Calculated properties

Crystal & System & Functional & Remark & Anion switching displacement relative to the cations (mean) [Å] & Z* of an anion averaged over its travel [e] \\
\hline
vacancy-compensated Sc-doped Pca2₁ Hf$_{0.5}$Zr$_{0.5}$O$_2$, Sc on 12.5% of cation sites and vacancies on 3.12% of O sites & (111) thin film, in-plane biaxial strain +2%, one Hf$_{14}$Zr$_{14}$Sc$_4$O$_{62}$ quasirandom supercell, homogeneous ferroelectric switching along the Pbcm path in which O²⁻ penetrates the cation planes & r2SCAN+rVV10 & the polar phase is strongly distorted & 0.880 & -2.01 \\